Simulation summary

Ag2CdSnSeS3 (space group Cm), N on Se's site by HSE => (0/-) acceptor level above the valence band 0.47 eV, (0/-) acceptor level below the conduction band 0.65 eV
TlAgTe (space group Pnma), antisite Te on the Tl sublattice by DD-RSH-CAM (remark: further charges may be stable) => (+/-) transition level above the valence band 0.22 eV, (+/-) transition level below the conduction band 0.85 eV